DFT results

Nb4N3 [I4/mmm], Os migration by the vacancy mechanism, on Nb's site, paired with a vacancy of Nb / DFT-r2SCAN / Bader charge on Os at the saddle point 0.25 e / local magnetic moment on Os in the transition state 0 μ_B / relaxation volume ΔV_rel at the transition state -5.7 Å^3 / minimum Os-N distance at the transition state 2.09 Å
cubic ruthenium monoaluminide (RuAl) [Pm-3m], Os diffusion via vacancies, substitutional on the Ru site, paired with V_Ru / DFT-r2SCAN / Bader charge of Os in the lowest-energy configuration -2.65 e / magnetic moment of Os in the lowest-energy state 0 μ_B / relaxation volume in the lowest-energy state -1.4 Å^3 / nearest osmium-aluminum separation in the lowest-energy state 2.59 Å / nearest osmium-ruthenium separation in the lowest-energy state 2.97 Å